r2SCAN+rVV10 predicts that Fm-3m PrH2(110) on Fm-3m CaS(100), fit 2 has a minimum interfacial distance of 2.45 Å and a potential step due to the interface dipole of -0.270 eV.

r2SCAN+rVV10 with HSE06 band edges predicts that cubic sodium chloride (100) on rhombohedral barium orthovanadate (01-12) has a VBM of the film relative to the substrate of -0.0432 eV and a CBM of the film relative to the substrate of 1.30 eV.

r2SCAN+rVV10 predicts that cubic lead telluride (100) deposited on cubic lutetium oxide (100) has a separation work of 1.05 J/m2, a minimum interfacial distance of 2.19 Å and a potential step due to the interface dipole of 1.66 eV.

r2SCAN+rVV10 gives cubic barium fluoride (111) deposited on cubic indium phosphide (111)A, coincidence cell 3 a separation work of 0.647 J/m2, a minimum interfacial distance of 2.35 Å and a potential step due to the interface dipole of -0.954 eV.

r2SCAN+rVV10 with HSE06 band edges gives Cmcm Pd3S(001) on Pmc21 AlGaN2(100) [wurtzite (11-20)] (remark: this method failed a lab check: a barrier's change between two metals on one substrate) a Φ_Bn of 2.34 eV and a Φ_Bp of 2.04 eV.

r2SCAN meta-GGA predicts that a Sr3Ir/amorphous alumina stack (remark: a learned potential made the glass; this method failed a lab check: effective work function on HfO₂) has a metal gate effective work function of 3.26 eV.

r2SCAN+rVV10 gives Fm-3m NdSe(100) on F-43m GaAs(100) (remark: this method failed a lab check: work of separation) a separation work of 1.15 J/m2.

r2SCAN+rVV10 gives cubic gold(100) deposited on trigonal BaMg2Sb2(10-11), coincidence cell 3 a minimum interfacial distance of 2.62 Å and a potential step due to the interface dipole of 1.94 eV.

r2SCAN+rVV10 gives a vertical bismuth oxyiodide/phosphorene heterostructure of monolayers a binding energy between the layers of 14.1 meV Å⁻², an interlayer spacing of 3.64 Å and an interface dipole barrier of -0.0745 eV.

r2SCAN meta-GGA gives the vanadium zinc gallium carbide V16Zn5Ga3C6 (P-6m2) a crystal density of 6.39 g/cm^3, an E_coh per atom of 4.88 eV/atom and a DOS at the Fermi level of 0.655 per eV per atom.

r2SCAN+rVV10 with HSE06 band edges predicts that P3121 BeF2(10-11) on I4/mmm KrF2(211) has a VBM of the film relative to the substrate of -1.28 eV and a CBM of the film relative to the substrate of 5.14 eV.

r2SCAN+rVV10 gives tetragonal zirconia(100) deposited on cubic zinc sulfide (100) a separation work of 1.09 J/m2, a minimum interfacial distance of 1.94 Å and a potential step due to the interface dipole of -1.18 eV.

r2SCAN+rVV10 with HSE06 band edges gives cubic sodium bromide (110) on tetragonal silver gallium sulfide (101), coincidence cell 2 a VBM of the film relative to the substrate of -1.87 eV and a CBM of the film relative to the substrate of 1.20 eV.

r2SCAN+rVV10 predicts that trigonal Ba5Nb4O15(0001) deposited on trigonal tin disulfide (0001) has a separation work of 0.296 J/m2, a minimum interfacial distance of 3.26 Å and a potential step due to the interface dipole of -0.727 eV.

a dielectric-dependent hybrid + SOC gives the PbHf0.25Sn0.75O3/strontium hafnate heterojunction, coherently strained to (001)-oriented PbHf0.25Sn0.75O3 a VBM of the first layer relative to the second layer of 1.01 eV, a theoretical bandgap of the first layer of 3.80 eV and a theoretical bandgap of the second layer of 6.43 eV.

r2SCAN+rVV10 gives I4/mmm BaO2(110) on P21/c HfO2(10-1) a separation work of 1.23 J/m2, a minimum interfacial distance of 2.12 Å and a potential step due to the interface dipole of -1.72 eV.